We ran r²SCAN+SOC on substitutional B on the C site (next to 6 Ta) in Zr2Ta2MoC5 (Cm) (1 of 15 replaced) and found that its DOS near E_F (about ±0.4 eV) is 0.289 states/eV per atom.
We ran r2SCAN on a neutral vacant N site (2-fold site) in SrN6 (Fddd) (periodic cell with 56 atoms) and found that its theoretical largest energy gap near the Fermi level is 3.572 eV and its theoretical highest occupied to lowest unoccupied eigenvalue gap is 0.518 eV.
We ran SevenNet-0 (machine-learned potential) on the Hf2PtGe2(010) surface (C2/m) (4.0-Å-thick slab) and found that its specific surface energy is 1.5 J/m2.
When Sb substituting for Pt in PtTeCl2 (P21/m) (1 in 8) is calculated with r2SCAN, the theoretical largest energy gap near the Fermi level is 0.518 eV and the theoretical highest occupied to lowest unoccupied eigenvalue gap is 0.400 eV.
When substitutional Al on the Rh site in L12 NbRh3 (doped with 8.33% aluminum) is calculated with r2SCAN, the doped-site bond distance d_avg, averaged over the 12 nearest neighbours is 2.752 Å and the relative change in volume per atom is 0.494 %.
When a neutral vacant Te site (site 5 of 7) in CdZn6Te7 (R3m) (periodic cell with 42 atoms) is calculated with HSE06, the theoretical largest energy gap near the Fermi level is 1.837 eV and the theoretical highest occupied to lowest unoccupied eigenvalue gap is 1.837 eV.
We ran r2SCAN on substitutional Mn on the Cr site (9-fold site) in Cr2As (P4/nmm) (1 of 16 replaced) (remark: doubtful: the result may have an error that comes from the set-up or the analysis) and found that its cell spin magnetic moment is 0.723 μ_B.
We ran r2SCAN on Zr2PdSb3 (P-4m2) and found that its DOS near E_F (about ±0.4 eV) is 0.472 states/eV per atom.